DFT results

## MgZnO$_{2}$(Pmc21):Ta_Mg 6.25%, 1.3×10²¹ cm⁻³, ordered alloy, periodic array of neutral dopants, at the undoped r2SCAN lattice, site symmetry 1, no spin-orbit coupling
HSE06 on r²SCAN geometries results
remark: not checked against measurements; another form is close in energy, and other methods may prefer it
centroid of the Ta d resonance in the conduction band with respect to the VBM: 6.12 eV
energy above the valence band edge of the bottom of the conduction-band Ta d level: 5.61 eV
upper edge of the tantalum d resonance in the conduction band with respect to the valence-band maximum: 6.66 eV
occupied fraction of the conduction-band tantalum d level: 0.0 %
Ta-projected weight of the Ta d resonance in the conduction band: 52 %